formula, case, functional, remark, "log10 of the net rate per site in s⁻¹ at 150 °C, ignoring competing reactions", "log10 of the net rate per site in s⁻¹ at 250 °C, ignoring competing reactions", "log10 of the net rate per site in s⁻¹ at 350 °C, ignoring competing reactions"
amorphous HfO₂ with 6.7 OH/nm², "reaction [C2H3O2]* + HfCp(OMe)3 → OMe* + [C2H3O2]Hf(C5H5)(OMe)2* (HfCp(OMe)3 = (cyclopentadienyl)trimethoxohafnium) at a full inhibitor layer of acetic acid (bound by AcOH + OH* → C2H3O2* + H2O; 6.7 per nm²), less one molecule per cell,, 1.19 nm² surface unit cell, gas-phase pressure of 10 Pa", transition-state theory on optB88-vdW//r2SCAN+rVV10, not checked against measurements; a higher saddle may lie on the way; an unconfirmed saddle; one patch of a glass that a learned potential made; with estimated vibrations, -10.5, -9.9, -9.6